DFT results

Crystal & Space group & System & Theory & Calculated energy band gap [eV] & experimental value \\
\hline
Ta$_4$ScFe$_4$Y$_{15}$O$_{40}$ & #6 & - & r²SCAN+U & 1.78 & - \\
Ti$_2$GeO$_6$ & #72 & - & r2SCAN & 4.43 & - \\
Mn$_2$Rb$_7$I$_{11}$ & #1 & - & r²SCAN+U+rVV10 & 3.21 & - \\
V$_2$BeO$_6$ & #5 & - & HSE06 & 3.92 & - \\
MgFe$_2$O$_4$ (magnesium ferrite) & #220 & - & HSE06 & 3.43 & - \\
Mo$_2$SnO$_6$ & #60 & - & r²SCAN+U+rVV10 & 0.54 & - \\
Bi$_2$Se$_3$ (bismuth triselenide) & #11 & - & G0W0 with spin-orbit coupling & 0.82 & Bi2Se3 (tetradymite, R-3m): band gap 0.27 eV (298 K) \\
GdLa$_2$O$_4$ & #164 & - & r2SCAN & 0.80 & - \\
Na2CdZnBr4 & I-42m & - & GW (G₀W₀@HSE06) & 3.90 & - \\
W$_3$NbO$_8$ & #69 & - & r²SCAN+U & 0.41 & - \\
CoRhSi & Cmcm & - & r2SCAN & 0.00 & - \\
Sb$_2$SiSe$_5$ & #12 & - & r²SCAN+rVV10 & 0.52 & - \\
Cr$_3$CsSe$_4$ & #191 & - & r2SCAN & 0.00 & - \\
LiSiPS & #29 & - & r2SCAN & 2.69 & - \\
ordered AlSb$_{0.5}$As$_{0.5}$ & #115 & - & HSE06 & 1.33 & - \\
Ir$_2$TiO$_6$ & #4 & NM calculation & r²SCAN+rVV10 & 0.00 & - \\